{"compound": "clean Mo(110) compared with amorphous HfO2 with an OH density of 6.7 nm⁻²", "system": "initial uptake of tetrakis(dimethylamido)hafnium after the inhibitor butanal (100 Pa; a layer with a one-molecule gap in each cell wherever it stays), precursor at 10 Pa", "method": "transition-state theory on optB88-vdW//r2SCAN+rVV10 (no better than guessing on published processes)", "remark": "r2SCAN+rVV10 missed its lab check on sticking probabilities; first steps on ideal surfaces, not a film's selectivity; one patch of a glass that a learned potential made; this approach missed its lab check on selectivity; uptake on HfO2 is rough; uptake on Mo(110) may be too high", "log10 of the uptake rate on Mo(110) over that on HfO2 (150 °C)": -24.0, "log10 of the uptake rate on Mo(110) over that on HfO2 (250 °C)": -21.3, "log10 of the uptake rate on Mo(110) over that on HfO2 (350 °C)": -19.5}